Calculated properties

[HISS] O vacancy near the interface of HfO2/SiO2 on the (001) surface of Si, 0.3 Å into the Si from interface 1, the upper (001) face of Si against SiO2, total charge 0, reaction: Si-Si + NH3 → Si-NH2 + H-Si (remark: one path at one site in one model; not checked against measurements): forward activation energy = 4.09 eV, back-reaction barrier, E_b,rev = 1.53 eV, reaction energy (negative = exothermic) = 2.56 eV
[PBE0-D3(BJ)//ωB97X-D3(BJ)] the reactant complex of the gas-phase reaction Si(CH3)3(NHSi(CH3)3) + Si(OH)(NH2)3 → Si(CH3)3(OSi(NH2)3) + Si(CH3)3(NH2), singlet; second reactant: a molecular model of a silanol on nitride; surface modeled: silicon nitride (remark: not checked against measurements): ΔH(298 K) relative to separated reactants = -38.4 kJ mol⁻¹
[r2SCAN with spin–orbit coupling + Boltzmann transport with a constant mean free path] NiRhP in P-62m, r2SCAN structure (remark: the same calculation in r2SCAN missed its lab check; the mean Hall coefficient's sign depends on the scattering that is assumed): Hall carrier concentration n_H at 295 K (from the magnitude of the mean R_H) = 1.57 ×10²² cm⁻³, μ_H(295 K) per nm of mean free path = 2.14 cm² V⁻¹ s⁻¹
[HSE06-D3(BJ)//r2SCAN+rVV10] a-Ta2O5 with a surface OH coverage of 4.7 per nm², reaction Ru(tmm)(CO)3 → Ru(tmm)(CO)2* + CO (Ru(tmm)(CO)3 = tricarbonyl(trimethylenemethane)ruthenium) at a full inhibitor layer of ethanol (bound by EtOH + OH* → C2H5O* + H2O; 4.7 per nm²), less one molecule per cell,, 1.27 nm² cell (remark: not checked against measurements; a higher saddle may lie on the way; from a constrained structure, not a true saddle; one patch of a glass that a learned potential made; the constraint may raise the top; the slab has a lower form): TS energy relative to separated reactants = 2.92 eV, E_a from the adsorbed state = 3.64 eV, ΔE_TS = E_TS(with inhibitor) − E_TS(without inhibitor), best site on each surface = 2.28 eV
[r2SCAN] amorphous In-Zn oxide (In:Zn = 2:1), In atom (bonded to 5 O; 2.77 Å from the defect) at an O vacancy holding two H (charge 0; as two H on metals; the missing O was bonded to 4 In; nearest metals In at 2.1 Å, In at 2.2 Å, In at 2.7 Å, In at 3.0 Å and In at 3.5 Å) (remark: such values missed their lab check, which had only other elements; a learned potential made the glass; the structure isn't a minimum in HSE06): nuclear quadrupole interaction constant C_Q(¹¹⁵In) = 117 MHz, η (EFG) = 0.62
[ωB97M-V/SMD//B3LYP-D4] aqueous-phase reaction of Zn(OH)(OIn(OH)2(H2O))(H2O)2 with HCl to give InCl(OH)2(H2O) and Zn(OH)2(H2O)2, undissociated molecules at 1 mol/L in pure water, no explicit solvent (remark: checked against only a few measurements): ΔG of reaction (25 °C) = -31.6 kJ mol⁻¹, change in electronic energy on reaction = -6.1 kJ mol⁻¹
[HSE06 on r2SCAN+rVV10 geometries] wurtzite AlN with 8.33% Mg on the cation sublattice and 8.33% O on the anion sublattice, stress-free, one quasi-random Al44Mg4N44O4 cell (remark: this method missed its lab check): computed energy gap (counting any defect levels) = 5.12 eV
[r2SCAN+rVV10//rev-vdW-DF2] reaction ScCl* + H* → Sc* + HCl* on Sc/Si-terminated ScSi(010) (axes c < a < b) (remark: the same calculation in rev-vdW-DF2 missed its lab check; the program warned about an electronic state; freeing the products takes more than this barrier; probably too high; only an estimate, as no saddle converged; a reactant or product has no intact minimum): activation barrier from reactants adsorbed at infinite separation = 3.22 eV
[one-shot HSE06 on r2SCAN+rVV10 orbitals and geometries] a free-standing (111) film of 4 cation layers cut from monoclinic (P21/c) ZrO2, bare (remark: this method missed its lab check; the k-mesh can miss a band edge): mean bulk-based ionization potential (IP) of the top and bottom surfaces = 7.96 eV
[r2SCAN+rVV10//rev-vdW-DF2] dissociation of adsorbed CHCHC into adsorbed CCHC and H on N-precovered Rh(111) (4.0 N atoms per nm²), 1.01 nm² cell (remark: the same calculation in rev-vdW-DF2 missed its lab check on clean surfaces' barriers; the layer rearranges into a higher form than its reference, and a lower one may exist; the slab's lower magnetic state isn't used): energy barrier for the surface reaction from the adsorbed initial state = 0.92 eV, reverse barrier height, E_b,rev, from products at infinite separation on the surface = 0.40 eV, transition-state energy relative to that on the clean surface, both referenced to the gas phase = 0.59 eV
[ωB97M-V/SMD//B3LYP-D4] intermediate in the aqueous cleavage of the Si-N bond of Si(OH)3-NHBH2 (a cluster model of SiBN) by water, 3 further explicit waters, in pure water, associative path; at this point: adduct: Si-N Wiberg bond order (bond to the leaving group) = 0.56, q_IAO(central Si) = 1.84 e, IAO partial charge of the leaving nitrogen atom = -0.91 e
[ωB97X-D3(BJ)] gaseous Cu(NMe2)2, name: bis(dimethylamido)copper: Hirshfeld charge on Cu = 0.41 e, Hirshfeld charge per dimethylamido ligand = -0.21 e, Cu Hirshfeld spin population = 0.30, net Hirshfeld spin per N(CH3)2 fragment = 0.35
[rev-vdW-DF2 on r2SCAN+rVV10 geometries] Cu single atom on defective free-standing 1H-WS2 monolayer with a four-atom vacancy (1 W + 3 neighbouring S) cut from the upper side (remark: the same calculation in r2SCAN+rVV10 missed its lab check): −ΔE_ads at the most stable site, relative to the free atom = 3.55 eV, transition-state energy for penetration relative to the free atom = -3.52 eV, most favorable site energy, adatom on the perfect sheet as reference = -2.44 eV, saddle-point energy for permeation through the sheet, relative to an adatom on the pristine sheet = -2.41 eV
[ωB97M-V//PBE0-D3(BJ)] gas-phase reaction SiH2(NHtBu)2 + NH3 → SiH(NH2)(NHtBu)2 + H2 (remark: not checked against measurements; the barrier from the reactants' complex may be much higher): H_TS − ΣH(separated reactants) at 298 K, one step = 134.2 kJ mol⁻¹, one-step Gibbs activation energy at 298 K and 1 bar with respect to the free reactants = 184 kJ mol⁻¹, one-step Gibbs activation energy at 500 K and 1 bar with respect to the free reactants = 218 kJ mol⁻¹, one-step Gibbs activation energy at 700 K and 1 bar with respect to the free reactants = 251 kJ mol⁻¹
[r2SCAN] non-crystalline InGaZnO4, In atom (neighbours O at 2.10, 2.10, 2.16, 2.17, 2.21 and 2.45 Å; nearest metal Ga at 3.06 Å; 5.3 Å from the defect) at an O vacancy holding one H (charge 0; as H on metal; the missing O was bonded to 2 In, 1 Ga and 1 Zn; nearest metals In at 1.9 Å, In at 2.1 Å, Zn at 2.2 Å, Ga at 3.3 Å and Ga at 3.4 Å) (remark: a learned potential made the glass; it may ionize in a larger cell; this form is never the stable one in HSE06): site-projected s spin magnetisation (PAW sphere) = 0.004 electrons, p-orbital spin population in the atom's PAW sphere = 0.001 electrons, d-orbital spin population in the atom's PAW sphere = 0.001 electrons
[PBEsol on HSE06 geometries] beta-trisilicon tetranitride, C_N–O_i pair, charge +2, spin 1/2, on the N site with 3 Si at a mean 1.73 Å, about C1 symmetry, nucleus: O with 1 C at 1.38 Å and 2 Si at 1.78 to 1.81 Å, part of the defect, 1.38 Å from the atom with the most spin: a_iso(¹⁷O) = -3.82 MHz, anisotropic ¹⁷O hyperfine coupling constant b (A∥ = a + 2b) = -9.12 MHz, ¹⁷O NQCC = 8.86 MHz, Voronoi spin population of the atom = 0.051 electrons
[r2SCAN] alpha-Al2O3 in R-3c, interstitial Ir, charge -1: Bader charge on a single Al atom at 2.9 Å from the defect centre = 2.52 e, average Bader charge of 2 O atoms 2.9 Å from the defect center (lower-valued of 2 types at that distance) = -1.66 e, Bader charge of one O atom 2.9 Å from the defect center (higher value of the 2 types at that distance) = -1.61 e, average Bader charge of 2 O atoms 3.0 Å from the defect center (lower-valued of 2 types at that distance) = -1.67 e, Bader charge of one O atom 3.0 Å from the defect center (higher value of the 2 types at that distance) = -1.57 e, Bader charge on a single O atom at 3.2 Å from the defect centre = -1.67 e
[r2SCAN on r2SCAN+rVV10 geometries] Si36N22C28H54 model of a-SiCN:H at 39 at% H, reaction Si-CH3 + NH3 → Si-NH2 + CH4 of one molecule with one Si-CH3 bond, at one 1.85 Å bond picked for a low product, with the attacked Si bonded to 2 N and 2 C, and the leaving C to 3 H and 1 Si at angles of 108°, 110° and 114° to the bond (remark: the same calculation in r2SCAN+rVV10 missed its lab check on reaction energies; the glass is a bond-switching model): net reaction energy (zero at infinitely separated molecule and glass, byproduct evolved as free gas, exothermic negative) = -1.06 eV
[HSE06] diamond cubic Si in Fd-3m, Mn on Si's site, charge 0, spin 3/2, about C3v symmetry, nucleus: Si with 4 Si at 2.35 to 2.37 Å, 3.84 Å from the atom with the most spin, mean of 6 alike (remark: may be spin-contaminated; the isotropic part lacks core polarization): A_iso(²⁹Si) = -3.09 MHz, anisotropic ²⁹Si hyperfine constant b (A∥ = a + 2b) = 0.53 MHz
[r2SCAN] amorphous In-Ga-Zn oxide (In:Ga:Zn = 1:3:2), Zn atom (bonded to 4 O; 2.45 Å from the defect) at interstitial H (charge +1; as a hydroxyl; nearest metals Ga at 2.4 Å, Zn at 2.5 Å, Ga at 2.9 Å, In at 3.0 Å and In at 3.0 Å) (remark: such values missed their lab check; a learned potential made the glass; the sign means little, as η is near 1): C_Q (e²qQ/h) of ⁶⁷Zn = -10.2 MHz, η (EFG) = 0.96
[B2GP-PLYP-D3(BJ)//ωB97X-D3(BJ)] the gas-phase dissociative ionization e⁻ + PH2(OSiMe3) → PH(OSiMe3)⁺ + H + 2 e⁻ (remark: not checked against measurements): E_th (thermochemical, 0 K) = 10.57 eV
[HSE06] wurtzite GaN in P63mc, Ge on N's site, in its lowest form at each charge (remark: not checked against measurements): formation energy change ΔE_form at the VBM for defect charge -1 and a -1.5% hydrostatic change in cell volume = 369 meV, formation energy change ΔE_form at the VBM for defect charge -1 and a +1.5% hydrostatic change in cell volume = -362 meV, ΔE_form (-2% biaxial strain, (001) plane, q = -1, E_F at VBM) = 657 meV, ΔE_form (+2% biaxial strain, (001) plane, q = -1, E_F at VBM) = -796 meV, change in defect formation energy at -1% strain under uniaxial stress along [100] for charge state -1, most favorable orientation, Fermi level at the VBM = 73 meV, change in defect formation energy at +1% strain under uniaxial stress along [100] for charge state -1, most favorable orientation, Fermi level at the VBM = -150 meV
[HSE06] commensurately strained Al0.5Ga0.5N on (0001) GaN, N atom (bonded to 4 Ga at 1.94 to 1.96 Å; 6.1 Å into the GaN from the interface at the N face (000-1) of GaN) in a stack (remark: one small model of the interface; the alloy is an ordered stand-in): IAO-derived net atomic charge q(N) in the ground state = -0.85 e
[RPBE] Sn at the Σ13 (510)[001] symmetric tilt grain boundary in bcc Mo, one solute atom per 0.76 nm² (remark: only its sign in r2SCAN was checked against measurements): Rice-Wang ΔW_sep per solute, no solute migration to a better surface site after cleavage (< 0 embrittling) = -1.52 eV